First-principles data

- diamond cubic elemental silicon, Ge–vacancy pair, charge -1, spin 3/2, about C3v symmetry, nucleus: Si with 4 Si at 2.36 to 2.37 Å, 3.94 Å from the atom with the most spin, mean of 3 alike: r2SCAN on HSE06 geometries (remark: the ground state is unsure; the isotropic part lacks core polarization) Fermi-contact hyperfine coupling a for silicon-29 -9.75 MHz, silicon-29 dipolar hyperfine coupling constant (A∥ − A_iso)/2 -1.45 MHz